gaseous PtCl3, name: platinum trichloride by ωB97X-D3(BJ) -> ZPE 0.097 eV
gaseous TiCl3(OtBu), name: (tert-butoxo)trichlorotitanium by ωB97X-D3(BJ) -> ZPE 3.567 eV
gaseous ZnMeI⁺, doublet, cation of: iodo(methyl)zinc by ωB97X-D3(BJ) -> ZPE 0.990 eV, minimum harmonic frequency ω_min 76 1/cm, highest harmonic vibrational frequency 3192 1/cm
gaseous HfI(NMe2), name: (dimethylamido)iodohafnium by ωB97X-D3(BJ) -> ZPE 2.251 eV